compound	space group	system	functional	remark	result
C6H6N2O4S	Cc	+2.25% shear strain between [001] and [010]	r2SCAN+D3(BJ)	doubtful	harmonic mean of the directional hole effective masses 2.838 mₑ
AgRaSCl	P4/nmm	-	DFT-PBEsol	-	harmonic mean of the directional hole effective masses 1.308 mₑ; VRH shear modulus G 15.96 GPa; isotropic Young's modulus in the Voigt–Reuss–Hill (VRH) scheme 42.67 GPa; stiffness matrix element C11 62.52 GPa; stiffness matrix element C12 30.41 GPa